At the LAK on r2SCAN geometries level, a Zn atom (bonded to 4 O at 1.96 to 2.07 Å) in low-density amorphous InGaZnO₄ (5.53 g/cm³) (defect-free, quenched sample 5) (remark: such values missed their lab check; a learned potential made the glass) shows a ⁶⁷Zn quadrupole coupling constant (C_Q) of 41.9 MHz.